[rev-vdW-DF2] gaseous In(CH2tBu)(acac)(Me) (CH2tBu has SMILES CC(C)(C)[CH2-]), from the crystal with space group P21/c, 4 formula units per primitive cell: total dipole moment = 1.58 D, mean distance between bonded indium and oxygen atoms = 2.201 angstrom, mean distance between bonded indium and carbon atoms = 2.169 angstrom
[PBE0-D3(BJ)] gaseous In(NMe2)2(OiPr): total dipole moment = 1.68 D, highest occupied molecular orbital eigenvalue, ε_HOMO = -5.78 eV, theoretical HOMO/LUMO gap, ΔE_H-L = 4.82 eV, ZPVE = 682.0 kJ mol⁻¹, standard-state entropy at 298 K = 559 J/(mol K), harmonic IR peak position of the most intense band = 2957 1/cm
[ωB97X-D3(BJ)] gaseous RuH(SiH3)(dmbd)(CO)2, dmbd: 2,3-dimethylbutadiene: permanent dipole moment = 2.98 D
[scalar-relativistic r2SCAN] an isolated pair of neutral Ne and V atoms, lowest electronic state found, positive if the V end is positive: permanent dipole moment (PDM) at R = 2.6 Å = -0.77 D
[PBE0-D3(BJ)] gaseous Zr(NMe2)4(NH3): total dipole moment = 3.76 D, highest occupied molecular orbital eigenvalue, ε_HOMO = -5.11 eV, theoretical HOMO/LUMO gap, ΔE_H-L = 4.51 eV, ZPVE = 949.6 kJ mol⁻¹, standard-state entropy at 298 K = 674 J/(mol K), harmonic IR peak position of the most intense band = 2948 1/cm
[scalar-relativistic r2SCAN] boron–scandium neutral-atom pair in isolation, lowest electronic state found, positive if the Sc end is positive: permanent dipole moment (PDM) at R = 0.8 Å = 3.53 D, permanent dipole moment (PDM) at R = 0.9 Å = 4.53 D, permanent dipole moment (PDM) at R = 1 Å = 5.36 D, permanent dipole moment (PDM) at R = 1.1 Å = 5.97 D, permanent dipole moment (PDM) at R = 1.2 Å = 6.30 D, permanent dipole moment (PDM) at R = 1.3 Å = 6.43 D
[ωB97M-V without VV10//ωB97X-D3(BJ)] gaseous NbF5(CO), name: carbonylpentafluoroniobium: total dipole moment = 1.69 D
[ωB97X-D3(BJ)] gaseous W(CH3O)(OH)Cl4: permanent dipole moment = 2.09 D